rev-vdW-DF2 run on reaction Ru(cymene)(tmm)* → Ru(cyclo[C(C(CH3)2)CHCHC(CH3)CHCH])(tmm)* + H* on Ru(0001), cymene: p-cymene, tmm: trimethylenemethane finished: breaking C-H bond distance at the TS = 1.44 Å, magnitude of the imaginary vibrational wavenumber at the saddle point, slab kept rigid = 770 cm-1, q_Bader(ads) at the TS = -0.19 e, ZPE(TS) − ZPE(reactant state) = -0.12 eV